Calculated properties

the polar Pca2₁ phase of Hf₀.₅Zr₀.₅O₂ with 12.5 cat.% Ti ((001) film at 0% biaxial strain, one quasi-random Hf14Zr14Ti4O64 cell) was studied in r2SCAN meta-GGA (remark: not checked against measurements), where its mean static relative permittivity at constant strain equals 29.2, its ε⊥ (static, normal to the film plane, fixed strain) equals 32.3, its direction-averaged optical permittivity equals 5.09, its static k value along the long a-axis at fixed strain equals 23.4, its ε22^S (static) equals 31.8 and its clamped static relative permittivity along the polar axis c equals 32.3.

the gas-phase reaction Ti(MeCp)(NMe2)3 → Ti(MeCp)H(NMe2)2 + MeN=CH2 was studied in PBE0-D3(BJ) (remark: not checked against measurements), where its ΔH‡ (298 K), one step equals 211.0 kJ/mol and its entropy of activation at 298 K and 1 bar (one step) equals -25 J/(mol K).

cubic CoSi₂ (No. 225) (fluorite-type structure, in biaxial tension in (100), equal strains in the plane, free along its normal) was studied in r2SCAN meta-GGA (remark: not checked against measurements; approximate; only a few wavevectors were tested), where its true stress at the onset of the first instability (soft phonon mode) equals 26.3 GPa and its equibiaxial engineering strain at the onset of instability equals 13.3 %.

SiF₂ on NH-terminated TiN(111), with 1 ML NH in the next-layer N sites (coverage 1.08 per nm², intact) was studied in r2SCAN+rVV10 (remark: not checked against measurements; an idealized termination), where its electronic adsorption energy ΔE_ads, exothermic negative equals -2.64 eV.

the Br-transfer step from adsorbed SiH₂Br₂ to the W(110) surface, SiH₂Br₂* → SiH₂Br* + Br* was studied in optB88-vdW//rev-vdW-DF2 (remark: the same calculation in rev-vdW-DF2 missed its lab check; it probably has a faster way to split; further bonds break past the saddle), where its activation energy from the adsorbed reactant equals 0.14 eV and its transition-state energy relative to the gas-phase reactant equals -2.55 eV.

the gas-phase dissociative ionization e⁻ + Ge(O)Me → GeMe + O⁺ + 2 e⁻ was studied in PBE0-D3(BJ)//ωB97X-D3(BJ) (remark: not checked against measurements), where its thermodynamic energy threshold E_thr at 0 K equals 18.39 eV.

Within DFT (PBEsol), polar orthorhombic (space group No. 29) ZrO₂ with Si on 6.25% of cation sites, the dopants arranged to fill adjacent cation planes normal to c in turn (stress-free, Zr30Si2O64 cell, uniform polarization reversal with oxygen crossing the cation planes, through Pbcm) (remark: the same calculation in r2SCAN+rVV10 missed its lab check; real films switch at far lower fields) is found to have an intrinsic switching field from the maximum slope of the energy path, forward of 17.3 MV/cm and an intrinsic switching field from the maximum slope of the energy path, backward of 17.2 MV/cm.

Within r2SCAN+rVV10, the reaction O-H* + Mo(NMe2)4 → O-Mo(NMe2)3* + HNMe2 (Mo(NMe2)4 = tetrakis(dimethylamido)molybdenum) on model native oxide of Mo: a-MoO₃, 4.1 OH nm⁻² (1.46 nm² cell) (remark: not checked against measurements; its electronic state is in doubt; one patch of a glass that a learned potential made) is found to have a reaction energy between isolated reactants and isolated products of -3.17 eV.